Computed values

- TiW3P4 (Pm, monoclinic): r2SCAN imaginary part of the dielectric constant due to interband transitions at 3 eV 13, imaginary part of the dielectric constant due to interband transitions at 5 eV 13
- Y3Ru2 (P6_3/m, hexagonal): r2SCAN imaginary part of the dielectric constant due to interband transitions at 3 eV 19, imaginary part of the dielectric constant due to interband transitions at 5 eV 5.9
- SrNiGa3 (Cmcm): r2SCAN imaginary part of the dielectric constant due to interband transitions at 0.5 eV 80, imaginary part of the dielectric constant due to interband transitions at 0.75 eV 51, imaginary part of the dielectric constant due to interband transitions at 1 eV 38, imaginary part of the dielectric constant due to interband transitions at 1.25 eV 34, imaginary part of the dielectric constant due to interband transitions at 1.5 eV 25, imaginary part of the dielectric constant due to interband transitions at 2 eV 17
- La4Zn2Ga (R-3m, rhombohedral): r2SCAN imaginary part of the dielectric constant due to interband transitions at 0.5 eV 88, imaginary part of the dielectric constant due to interband transitions at 0.75 eV 44, imaginary part of the dielectric constant due to interband transitions at 1 eV 29, imaginary part of the dielectric constant due to interband transitions at 1.25 eV 30, imaginary part of the dielectric constant due to interband transitions at 1.5 eV 29, imaginary part of the dielectric constant due to interband transitions at 2 eV 19
- Ba3Pt8Au (R3m, rhombohedral): r2SCAN imaginary part of the dielectric constant due to interband transitions at 0.5 eV 38, imaginary part of the dielectric constant due to interband transitions at 0.75 eV 29, imaginary part of the dielectric constant due to interband transitions at 1 eV 19, imaginary part of the dielectric constant due to interband transitions at 1.25 eV 19, imaginary part of the dielectric constant due to interband transitions at 1.5 eV 18, imaginary part of the dielectric constant due to interband transitions at 2 eV 24
- Pd5Pt4Si4 (I4/m): r2SCAN imaginary part of the dielectric constant due to interband transitions at 0.5 eV 49, imaginary part of the dielectric constant due to interband transitions at 0.75 eV 46, imaginary part of the dielectric constant due to interband transitions at 1 eV 40, imaginary part of the dielectric constant due to interband transitions at 1.25 eV 37, imaginary part of the dielectric constant due to interband transitions at 1.5 eV 29, imaginary part of the dielectric constant due to interband transitions at 2 eV 19
- Sr2Ag2Al (Fdd2): r2SCAN imaginary part of the dielectric constant due to interband transitions at 0.5 eV 44, imaginary part of the dielectric constant due to interband transitions at 0.75 eV 37, imaginary part of the dielectric constant due to interband transitions at 1 eV 37, imaginary part of the dielectric constant due to interband transitions at 1.25 eV 28, imaginary part of the dielectric constant due to interband transitions at 1.5 eV 25, imaginary part of the dielectric constant due to interband transitions at 2 eV 12
- Ti4Fe3Cu (P4/mmm, tetragonal): r2SCAN imaginary part of the dielectric constant due to interband transitions at 0.5 eV 45, imaginary part of the dielectric constant due to interband transitions at 0.75 eV 34, imaginary part of the dielectric constant due to interband transitions at 1 eV 27, imaginary part of the dielectric constant due to interband transitions at 1.25 eV 23, imaginary part of the dielectric constant due to interband transitions at 1.5 eV 24, imaginary part of the dielectric constant due to interband transitions at 2 eV 21
- ZrPtGa5 (P4/mmm, tetragonal): r2SCAN imaginary part of the dielectric constant due to interband transitions at 3 eV 17, imaginary part of the dielectric constant due to interband transitions at 5 eV 11
- ordered IrGa0.75Al0.25 (P4/mmm, tetragonal): r2SCAN imaginary part of the dielectric constant due to interband transitions at 3 eV 14, imaginary part of the dielectric constant due to interband transitions at 5 eV 7.2
- SrAu2Ge2 (I4/mmm, tetragonal): r2SCAN imaginary part of the dielectric constant due to interband transitions at 0.5 eV 19, imaginary part of the dielectric constant due to interband transitions at 0.75 eV 17, imaginary part of the dielectric constant due to interband transitions at 1 eV 11, imaginary part of the dielectric constant due to interband transitions at 1.25 eV 8.1, imaginary part of the dielectric constant due to interband transitions at 1.5 eV 7.1, imaginary part of the dielectric constant due to interband transitions at 2 eV 12
- BaRhIrAs2 (I-4m2, tetragonal): r2SCAN imaginary part of the dielectric constant due to interband transitions at 3 eV 11, imaginary part of the dielectric constant due to interband transitions at 5 eV 7.1
- Ba5Se4Br (Immm, orthorhombic): r2SCAN+rVV10 imaginary part of the dielectric constant due to interband transitions at 3 eV 0.14, imaginary part of the dielectric constant due to interband transitions at 5 eV 3.8
- Hf3Pd12Au (P4/mmm): r2SCAN imaginary part of the dielectric constant due to interband transitions at 3 eV 18, imaginary part of the dielectric constant due to interband transitions at 5 eV 7.5
- Ti8Nb (I4/mmm, tetragonal): r2SCAN imaginary part of the dielectric constant due to interband transitions at 3 eV 17, imaginary part of the dielectric constant due to interband transitions at 5 eV 5.7
- Fe6Ge2C (P4/mmm, tetragonal): r2SCAN imaginary part of the dielectric constant due to interband transitions at 0.5 eV 42, imaginary part of the dielectric constant due to interband transitions at 0.75 eV 37, imaginary part of the dielectric constant due to interband transitions at 1 eV 33, imaginary part of the dielectric constant due to interband transitions at 1.25 eV 29, imaginary part of the dielectric constant due to interband transitions at 1.5 eV 30, imaginary part of the dielectric constant due to interband transitions at 2 eV 21
- Nb14WPd (Cmmm, orthorhombic): r2SCAN imaginary part of the dielectric constant due to interband transitions at 3 eV 19, imaginary part of the dielectric constant due to interband transitions at 5 eV 17
- ScZrPd14 (P4/mmm, tetragonal): r2SCAN imaginary part of the dielectric constant due to interband transitions at 0.5 eV 93, imaginary part of the dielectric constant due to interband transitions at 0.75 eV 54, imaginary part of the dielectric constant due to interband transitions at 1 eV 40, imaginary part of the dielectric constant due to interband transitions at 1.25 eV 28, imaginary part of the dielectric constant due to interband transitions at 1.5 eV 20, imaginary part of the dielectric constant due to interband transitions at 2 eV 24
- Ga5Al2 (P4/mbm, tetragonal): r2SCAN imaginary part of the dielectric constant due to interband transitions at 3 eV 7.3, imaginary part of the dielectric constant due to interband transitions at 5 eV 1.4
- LaMgZn2Si2 (P-3m1): r2SCAN imaginary part of the dielectric constant due to interband transitions at 3 eV 23, imaginary part of the dielectric constant due to interband transitions at 5 eV 8.3
- TiCrP (P-62m, hexagonal): r2SCAN imaginary part of the dielectric constant due to interband transitions at 0.5 eV 52, imaginary part of the dielectric constant due to interband transitions at 0.75 eV 26, imaginary part of the dielectric constant due to interband transitions at 1 eV 24, imaginary part of the dielectric constant due to interband transitions at 1.25 eV 29, imaginary part of the dielectric constant due to interband transitions at 1.5 eV 39, imaginary part of the dielectric constant due to interband transitions at 2 eV 31
- Ta5Si (Cmmm, orthorhombic): r2SCAN imaginary part of the dielectric constant due to interband transitions at 0.5 eV 79, imaginary part of the dielectric constant due to interband transitions at 0.75 eV 60, imaginary part of the dielectric constant due to interband transitions at 1 eV 44, imaginary part of the dielectric constant due to interband transitions at 1.25 eV 40, imaginary part of the dielectric constant due to interband transitions at 1.5 eV 34, imaginary part of the dielectric constant due to interband transitions at 2 eV 27
- Pd3PtAl3Ge (R3): r2SCAN imaginary part of the dielectric constant due to interband transitions at 0.5 eV 12, imaginary part of the dielectric constant due to interband transitions at 0.75 eV 7.0, imaginary part of the dielectric constant due to interband transitions at 1 eV 20, imaginary part of the dielectric constant due to interband transitions at 1.25 eV 26, imaginary part of the dielectric constant due to interband transitions at 1.5 eV 28, imaginary part of the dielectric constant due to interband transitions at 2 eV 27
- TiPdAuGa (F-43m): r2SCAN imaginary part of the dielectric constant due to interband transitions at 3 eV 16, imaginary part of the dielectric constant due to interband transitions at 5 eV 9.2